Calculated properties

- the gas-phase ion-pair formation e⁻ + AsO2Br → AsOBr⁺ + O⁻ + e⁻: B2GP-PLYP-D3(BJ)//ωB97X-D3(BJ) (remark: not checked against measurements) thermochemical threshold energy at 0 K 12.08 eV
- first transition state in the aqueous cleavage of the Ti-O bond of Ti(OH)3-OSi(OH)3 (a cluster model of a silicate of Ti) by HF, 3 further explicit waters, etchant at 1 mol/L, a path on which the metal first binds the new group; at this point: Ti-F forms and H transfer: ωB97M-V/SMD//B3LYP-D4 Ti-O Wiberg bond order (bond to the leaving group) 0.84, intrinsic atomic orbital charge on the central Ti 1.53 e, intrinsic atomic orbital charge on the leaving O -0.92 e, Ti-F Wiberg bond order (forming bond) 0.03
- H-adsorbed a-InGaZnO4 (surface density 15.5 H nm⁻², no preadsorbed species), surface unit cell of 1.16 nm²: r2SCAN+rVV10 (remark: a rebuilt layer, which a real surface needn't reach; electrons probably enter the slab's conduction band, so it's sensitive to the cell and method; from a provisional projection; one patch of a glass that a learned potential made) mean ICOHP of the intact back bonds to Ga, In, Zn before the modification (surface O bonded to 1 H of the added atoms) -4.71 eV, mean ICOHP of the intact back bonds to Ga, In, Zn after the modification (surface O bonded to 1 H of the added atoms) -3.75 eV
- amorphous phase of Al3O3N, one H2 molecule, at one supercell's bottleneck, ringed by 4 Al, 1 N and 3 O atoms and centred 0.94 Å from the nearest atom of the empty host, with a closest H–O contact of 1.60 Å: r2SCAN on r2SCAN+rVV10 geometries (remark: not checked against measurements; a learned potential made the glass; bonds of the glass change; for the intact gas, which may also react with the glass) barrier to permeation (highest point of the easiest path through the glass, relative to the free gas) 2.51 eV, barrier to diffusion (highest point of the easiest path through the glass, relative to the lowest site) 2.04 eV
- single vanadium atom on free-standing graphene with a triple vacancy, as adsorbed: r2SCAN+rVV10 (remark: this method missed its lab check) distance from the sheet's mid-plane 0.00 Å
- reaction Ru(chd)(CO)3* → Ru(chd)(CO)2* + CO* on Ru(10-15), chd: 1,3-cyclohexadiene: r2SCAN+rVV10//rev-vdW-DF2 (remark: the same calculation in rev-vdW-DF2 missed its lab check; it probably has a faster way to split) activation barrier from the adsorbed reactant 0.06 eV, energy of the transition state relative to the gas-phase reactant -4.67 eV
- reaction SnCl(OH)⁺(g) → Sn(OH)⁺(g) + Cl(g): ωB97M-V//ωB97X-D3(BJ) (remark: not checked against measurements) dissociation energy at 0 K 1.06 eV
- Si(111), with one H on each top Si atom, etch step (*Si)GeI3 → *SiI + GeI2(g) (GeI2 leaving), 1.15 nm² cell: rev-vdW-DF2//r2SCAN+rVV10 (remark: r2SCAN+rVV10 missed its lab check on barriers) activation barrier 0.79 eV
- interstitial H in amorphous In-Zn oxide (In:Zn = 1:2), charge -1, as a hydroxyl whose O is bonded to Zn at 1.98 Å, Zn at 2.07 Å, Zn at 2.08 Å, with the next O 1.62 Å from H: r²SCAN (remark: a learned potential made the glass; this method's wavenumbers just missed their lab check) harmonic O-H stretch wavenumber 2902 cm-1, O-H bond length 1.003 Å, Bader charge of H 0.60 e
- tetragonal (P42/nmc) ZrO2 with La on 6.25% of the cation sites and Nb on 6.25% of the cation sites, clamped to the polar phase's (001) plane at 0% biaxial strain, in its own lowest orientation, one quasi-random Zr28La2Nb2O64 cell: r²SCAN (remark: not checked against measurements) shortest edge of the pseudocubic cell 5.108 Å, middle edge of the pseudocubic cell 5.131 Å, longest edge of the pseudocubic cell 5.312 Å
- F on O's site in amorphous In-Ga oxide (In:Ga = 1:5), mean over sites, Fermi level at the conduction band minimum, against ½F2 and ½O2: HSE06 (relaxed in HSE06) (remark: a learned potential made the glass; not checked against measurements; some of its traps are shallow in r2SCAN, and may ionise in a larger cell) formation energy (charge -1) 0.62 eV
- amorphous indium gallium zinc oxide with an atomic ratio of In:Ga:Zn = 1:3:2, Zn atom (bonded to 4 O; 2.45 Å from the defect) at interstitial H (charge +1; as a hydroxyl; nearest metals Zn at 2.4 Å, Zn at 2.5 Å, In at 2.6 Å, Ga at 2.6 Å and In at 2.7 Å): LAK on r2SCAN geometries (remark: such values missed their lab check; a learned potential made the glass) quadrupole coupling C_Q of ⁶⁷Zn 28.4 MHz
- the gas-phase reaction HfCl4 + H2S → HfCl3(SH) + HCl: ωB97M(2)//PBE0-D3(BJ) (remark: not checked against measurements; the barrier from the reactants' complex may be much higher) activation enthalpy at 298 K (one step, from separated reactants) 68.0 kJ/mol
- ion-pair dissociation of gaseous OsBr into Os⁺ and Br⁻ by electron impact: PBE0-D3(BJ)//ωB97X-D3(BJ) (remark: not checked against measurements; includes a large, rough spin-orbit shift) thermochemical threshold energy at 0 K 8.11 eV
- Si–O bond-breaking reaction of the SiO2 model cluster Si(OH)F2-OSiH3 with HF and HCl in water, explicit solvation by 3 extra waters, 1 molar etchant in preassociated form, associative channel: ωB97M-V/C-PCM//B3LYP-D4 (remark: this method missed its lab check) Gibbs energy of the reactant complex relative to the separated reactants (25 °C) 23.6 kJ/mol, Gibbs energy of the first transition state relative to the separated reactants (Si-F forms and H transfer, 25 °C) 53.2 kJ/mol, Gibbs energy of the intermediate relative to the separated reactants (adduct, 25 °C) 40.2 kJ/mol, Gibbs energy of the second transition state relative to the separated reactants (Si-O breaks and H transfer, 25 °C) 44.0 kJ/mol, Gibbs energy of the product complex relative to the separated reactants (25 °C) 17.5 kJ/mol
- α-quartz SiO2, F_O-C_Si, charge 0, C1 symmetry, local vibrational mode: the highest of 4, mainly a stretch of O-C: r²SCAN (remark: its lab check passed, but had no case like this) harmonic wavenumber 1305 cm-1, harmonic wavenumber (¹³C in place of ¹²C at the defect's C) 1290 cm-1, harmonic wavenumber (¹⁸O in place of ¹⁶O at an O 1.35 Å from the defect's C) 1273 cm-1
- C occupying one Si site near the interface between (1-100)-oriented 4H-SiC and its SiO2 overlayer, 1.1 Å into the 4H-SiC from interface 1, at a site bonded to 3 C + 1 O: TASK (remark: one site in one model; includes a wider rearrangement of the stack; its rebonding leaves an atom further out short of a bond; the same calculation in HSE06 missed its lab check) effective correlation energy U (charge +1) 0.27 eV
- amorphous In-Ga-Zn oxide (In:Ga:Zn = 10:1:1), O atom (neighbours Ga at 1.83 Å (which has 3 O), In at 2.16 Å (5 O), In at 2.29 Å (5 O); 2.95 Å from the defect) at an O vacancy (charge +1; the missing O was bonded to 3 In and 1 Ga; nearest metals Ga at 1.9 Å, In at 2.3 Å, In at 2.5 Å, In at 2.8 Å and In at 3.5 Å): LAK on r2SCAN geometries (remark: a learned potential made the glass; this form is never the stable one in HSE06) net s spin on the atom (in its PAW sphere) 0.005 electrons, net p spin on the atom (in its PAW sphere) 0.064 electrons
- cubic Al-Lu compound Al3Lu in Pm-3m, Lu-rich by 0.2 at.%: PBEsol + transition-state theory with r2SCAN vibrations (remark: the same calculation in r2SCAN missed its lab check on diffusion in compounds; a lower path may exist) Arrhenius activation energy at 300 °C of the net-transport (not tracer) diffusivity of Al 1.75 eV, log10 of the net-transport (not tracer) diffusivity of Al in cm²/s at 100 °C -26.1, log10 of the net-transport (not tracer) diffusivity of Al in cm²/s at 300 °C -17.9, log10 of the net-transport (not tracer) diffusivity of Al in cm²/s at 400 °C -15.6
- amorphous HfO2 film surface with an areal OH density of 6.7/nm², reaction O-H* + MoCl5 → O-MoCl4* + HCl, 1.19 nm² surface unit cell: rev-vdW-DF2//r2SCAN+rVV10 (remark: r2SCAN+rVV10 missed its lab check on barriers; includes a rearrangement of the surface; one patch of a glass that a learned potential made; the saddle may be that of another motion) activation barrier (from the adsorbed state) 0.82 eV
- H interstitial near the amorphous Al2O3/amorphous InGaZn4O7 interface, 1.5 Å from interface 2 in a-Al2O3, bonded to 1 O for q = +1 and to 2 In for q = -1, E_F at the VBM of a-InGaZn4O7, relative to H2 molecules: HSE06 (remark: one site in one model; not checked against measurements) formation energy (charge +1) -2.71 eV
- pristine (-111) facet of m-ZrO2, surface Zr atom (bonded to 6 O, and to 2 F of the adsorbate; 0.4 Å below the adsorbate-free surface's top heavy atom) beside reacted XeF2 (split into Xe (on Zr) and 2 × F (on Zr)), adsorbate coverage of 0.75 per nm²: HSE06 ΔSCF on r2SCAN+rVV10 geometries (remark: its lab check passed, but had no case like this; its calibration, in a metal, may not carry over; other products may be lower; less sure for a transition metal in a compound) core-level Zr 3d5/2 binding energy (from the vacuum level of the adsorbate-free surface, calibrated to one measured line) 186.87 eV
- GaP (gallium phosphide), P_i, charge +1, Cs symmetry, local vibrational mode: the 4th highest of 6 found about its light atoms, mainly a stretch of Ga-P: r²SCAN (remark: further local modes may be missing; may lie within the host's longitudinal optical band) harmonic wavenumber 418 cm-1
- cyclo-CCH(O)CHCH2CHCH adsorbed on Ir(211): rev-vdW-DF2 (remark: this method missed its lab check) formation energy (against H2O(g), CH4(g) and H2(g)) 5.31 eV